Simulation summary

We ran DFT-r2SCAN on YRh2B2C (I4/mmm, no. 139) and found that its rms displacement along one axis at 0 K (Y) is 0.042 Å, its rms displacement along one axis at 0 K (Rh) is 0.033 Å, its rms displacement along one axis at 0 K (B) is 0.059 Å and its rms displacement along one axis at 0 K (C) is 0.059 Å.
We ran DFT-r2SCAN on Zn2Ge2AsP3 (C2, no. 5) (temperature: 600 K) and found that its frequency below which heat is carried in 100 nm grains (50%) is 70 cm-1 and its frequency below which heat is carried in 100 nm grains (90%) is 151 cm-1.